Computed values

HSE06 predicts that Y2P4O13 (C2221) has a calculated least direct gap of 7.61 eV and a calculated band gap with spin-orbit coupling of 7.61 eV. r2SCAN+rVV10 shifted to the HSE06 gap gives Na2TlSn2Cl7 (Imm2) a refractive index at 589 nm (along a) of 2.36, a refractive index at 589 nm (along b) of 2.08 and a refractive index at 589 nm (along c) of 2.15. r2SCAN predicts that Sc2MgRu (P4/mmm) has an elastic constant (C11) of 190 GPa, an elastic constant (C12) of 30.7 GPa, an elastic constant (C13) of 50.4 GPa, an elastic constant (C33) of 74.3 GPa, an elastic constant (C44) of 54.6 GPa and an elastic constant (C66) of 22.1 GPa. r2SCAN+U+rVV10 predicts that Ni(NH2SO3)2·4H2O (P-1) has an electron density of states mass of 10 m_e, an effective density of conduction states at 300 K of 8.1e+20 per cm³, a distance to the next conduction band of its spin of 0.09 eV, a distance to the conduction bottom of the other spin of 0.76 eV, a hole mass of 13 m_e and a hole density of states mass of 9.4 m_e. r2SCAN+U gives Li4TiMoO6 (C2) an energy of formation of -2.51 eV per atom. HSE06 predicts that Na2Yb2B2TeO10 (P21/c) has a calculated band gap of 4.85 eV. r2SCAN predicts that Ca2IrPdAl4 (Amm2) has a field gradient Vzz (Pd) of 7.16 ×10²¹ V/m², a field gradient's asymmetry (Pd) of 0.39, a quadrupole coupling size (Pd) of 114 MHz and a highest NQR line (Pd) of 33.3 MHz. r2SCAN gives Ru-99 Moessbauer spectrometry of ScRu2Si2 (Pbcm) a mean isomer shift against Ru metal of -0.28 mm/s. r2SCAN+rVV10 gives RbKSc2Br8 (R-3) a volume of 36.3 Å³ per atom. r2SCAN predicts that Y3Mg3Ni2 (C2/m) has an electrons per atom (filled shells, Y 4d) of 2.4, a band centre from the Fermi level (filled shells, Y 4d) of -1.48 eV, an electrons per atom (filled shells, Ni 3d) of 9.0 and a band centre from the Fermi level (filled shells, Ni 3d) of -1.83 eV. r2SCAN+rVV10 shifted to the HSE06 gap predicts that K5BaNbP4 (Cc) has a calculated onset above band gap of 0.15 eV, an onset of direct absorption at 10 per μm of 2.28 eV, a direct absorption at 589 nm of 5.0 per μm and an efficiency of an ideal solar cell 0.5 μm thick by direct absorption of 21.4 %. r2SCAN+rVV10 gives C21H14FIO2S (P-1) a quadrupole coupling size (I) of 1755 MHz, a highest NQR line (I) of 526 MHz, a field gradient Vzz (F) of 27.3 ×10²¹ V/m² and a field gradient's asymmetry (F) of 0.20. r2SCAN gives Ti2MnCo (P4/mmm) a reflectance (450 nm) of 59 %, a reflectance (550 nm) of 60 %, a reflectance (633 nm) of 59 % and a reflectance (650 nm) of 58 %. r2SCAN predicts that Sc4Ag3Ga2 (C2/m) has an energy of formation of -0.37 eV per atom. r2SCAN predicts that BaAuSn4 (Cmcm) has a volume of 28.9 Å³ per atom. r2SCAN gives Ti6CuSe2 (P-62m) an elastic constant (C11) of 245 GPa, an elastic constant (C12) of 104 GPa, an elastic constant (C13) of 88.0 GPa, an elastic constant (C33) of 212 GPa and an elastic constant (C44) of 78.4 GPa.